DFT results

Crystal, Symmetry, Method, net magnetization [Bohr magnetons per atom]
orthorhombic HgZn2SeS2, Cmc21, r2SCAN+rVV10, 0.00